Computed values

In experiments on FeS (phase not stated), the density is 4.8 g/cm³ (298 K). Calculations on FeS [P6_3/mmc, hexagonal] with rev-vdW-DF2 yield a lattice constant a of 3.320 Å, a lattice constant c of 5.080 Å, a density of 6.019 g/cm³, a mean distance to the nearest neighbour of 2.300 Å and a shortest distance from Fe to another atom of 2.300 Å. Calculations on CuZr [Cm, monoclinic] (+1.5% biaxial strain in the (001) plane) with DFT-PBEsol yield a density of states within about 0.2 eV of the Fermi level of 1.046 states/eV per atom. Calculations on SnPb2Ge3 [I-4m2, tetragonal] with DFT-PBE yield a calculated band gap of 0.00 eV. Calculations on PbHfS3 [Pnma, orthorhombic] (-1% uniaxial strain along [010]) with DFT-PBE yield a longest distance from S to its first shell of neighbours of 2.725 Å and a mean transverse strain of 0.288 %.